the gas-phase dissociation InMePh → InMe + Ph by r²SCAN-D4//ωB97X-D3(BJ) (remark: not checked against measurements) => bond strength (BDE, 0 K) 1.48 eV
the gas-phase dissociation Ru(CO)3(NH3) → Ru(CO)2(NH3) + CO by PBE0-D3(BJ)//ωB97X-D3(BJ) (remark: not checked against measurements) => bond strength (BDE, 0 K) 1.82 eV
gas-phase dissociation Htriaz → (CH3)2CHNN + NHiPr, parent molecule: 1,3-diisopropyltriazene by r²SCAN-D4//ωB97X-D3(BJ) (remark: not checked against measurements) => bond strength (BDE, 0 K) 1.82 eV
reaction GeCl₃(OSiH₃)(g) → GeCl₂(OSiH₃)(g) + Cl(g) by ωB97M-V//ωB97X-D3(BJ) (remark: not checked against measurements) => bond strength (BDE, 0 K) 3.88 eV
the gas-phase dissociation InOCl → InCl + O by ωB97M-V//ωB97X-D3(BJ) (remark: not checked against measurements) => bond strength (BDE, 0 K) 2.07 eV
reaction SnF₄(OH₂)(g) → SnF₃(OH₂)(g) + F(g) by B2GP-PLYP-D3(BJ)//ωB97X-D3(BJ) (remark: not checked against measurements) => bond strength (BDE, 0 K) 4.68 eV
loss of NCO from Zn(NCO)₂ to give Zn(NCO) in the gas phase by B2GP-PLYP-D3(BJ)//ωB97X-D3(BJ) (remark: not checked against measurements) => bond strength (BDE, 0 K) 4.49 eV
the gas-phase dissociation MoCl2(NH2) → MoCl2 + NH2 by B2GP-PLYP-D3(BJ)//ωB97X-D3(BJ) (remark: not checked against measurements) => bond strength (BDE, 0 K) 3.70 eV
gas-phase dissociation NtBu → (CH3)2CN + CH3, parent molecule: tert-butylnitrene by PBE0-D3(BJ)//ωB97X-D3(BJ) (remark: not checked against measurements) => bond strength (BDE, 0 K) 0.80 eV
gas-phase diatomic ZnO dissociating to Zn + O by B2GP-PLYP-D3(BJ)//ωB97X-D3(BJ) (remark: not checked against measurements; the neutral has a lower form) => bond strength (BDE, 0 K) 1.06 eV
the gas-phase dissociation RuCpH(CO) → RuCpH + CO by PBE0-D3(BJ)//ωB97X-D3(BJ) (remark: not checked against measurements) => bond strength (BDE, 0 K) 2.32 eV
reaction POF₂(g) → POF(g) + F(g) by CCSD(T)//ωB97X-D3(BJ) (remark: not checked against measurements) => bond strength (BDE, 0 K) 3.16 eV